{"compound": "hydroxylated anatase TiO₂ (001) facet with 4.7 singly coordinated OH groups per nm²", "system": "surface Ti atom (bonded to 6 O; 1.4 Å below the adsorbate-free surface's top heavy atom; one of 2 alike) beside intact adsorbed HfF4, coverage = 0.78/nm2", "method": "PBEsol ΔSCF on r²SCAN+rVV10 geometries", "remark": "its lab check passed, but had no case like this; the real surface's full reconstruction is left out; less sure for a transition metal in a compound", "core-level Ti 2p3/2 binding-energy shift (relative to the substrate's own line) [eV]": -0.06}